r²SCAN gives a (10-10)-cut slab of Sr6RhSb2 (film thickness ~8 Å, plane indexed on the ordered lattice, Na replacing the outermost Sr atoms) a density of electronic states g(E) within roughly 0.2 eV on either side of the Fermi level of 0.358 states/eV per atom.
r2SCAN-L gives BaGeAs(11-20) surface (P-6m2) (film thickness 18.3 Å) a density of electronic states g(E) within roughly 0.2 eV on either side of the Fermi level of 0.262 states/eV per atom.
HSE06 predicts that Hf3Pd5(110) surface (P4/mmm) (film thickness 9.6 Å) has a density of electronic states g(E) within roughly 0.2 eV on either side of the Fermi level of 0.487 states/eV per atom.
BEEF-vdW predicts that a (110) film of Ti2VSn (about 12 Å thick (on the ordered crystal's own axes)) (remark: doubtful: the cells may be in different spin or electronic states, so their differences needn't come from the stated change) has a density of electronic states g(E) within roughly 0.2 eV on either side of the Fermi level of 1.156 states/eV per atom.
PBEsol predicts that the (100) surface of InGaBSb3 (Imm2) (6.2 Å film) has a density of electronic states g(E) within roughly 0.2 eV on either side of the Fermi level of 0.185 states/eV per atom.
PBEsol predicts that NbRhPtCu(100) surface (I-4m2) (film thickness 7.8 Å) has a density of electronic states g(E) within roughly 0.2 eV on either side of the Fermi level of 1.034 states/eV per atom.
r²SCAN gives MgYSc2Zn4 (R-3m) a density of electronic states g(E) within roughly 0.2 eV on either side of the Fermi level of 0.628 states/eV per atom.
HSE06 gives the (100) surface of W5Mo4 (C2/m) (18.9 Å film) a density of electronic states g(E) within roughly 0.2 eV on either side of the Fermi level of 0.628 states/eV per atom.
PBEsol gives Ni2SnSb(11-20) surface (P-6m2) (film thickness 7.8 Å) a density of electronic states g(E) within roughly 0.2 eV on either side of the Fermi level of 0.729 states/eV per atom.
r2SCAN+D3(BJ)-ATM gives the (100) surface of Lu2Cu2In (P4/mbm) (7.2 Å film) (remark: doubtful) a density of electronic states g(E) within roughly 0.2 eV on either side of the Fermi level of 0.769 states/eV per atom.
vdW-DF-cx gives ordered Mg0.2Zn0.8Sc(101) surface (P4/mmm) (film thickness 9.7 Å) a density of electronic states g(E) within roughly 0.2 eV on either side of the Fermi level of 1.241 states/eV per atom.
r²SCAN gives a (100) film of Sc5GeS5 (about 11 Å thick (on the ordered crystal's own axes), with Y for the outermost Sc) a density of electronic states g(E) within roughly 0.2 eV on either side of the Fermi level of 0.286 states/eV per atom.
PBEsol predicts that SrRh2Bi2(100) surface (P21/m) (film thickness 9.6 Å) has a density of electronic states g(E) within roughly 0.2 eV on either side of the Fermi level of 0.735 states/eV per atom.
r²SCAN gives YScCu (I4mm) a density of electronic states g(E) within roughly 0.2 eV on either side of the Fermi level of 1.094 states/eV per atom and a mean Fermi speed of 2.126 10⁵ m/s.
HSEsol gives TiAl2(001) surface (Pmmn) (film thickness 8.4 Å) a density of electronic states g(E) within roughly 0.2 eV on either side of the Fermi level of 0.517 states/eV per atom.
HISS predicts that Ti4NiZn (P4/mmm) has a density of electronic states g(E) within roughly 0.2 eV on either side of the Fermi level of 0.458 states/eV per atom.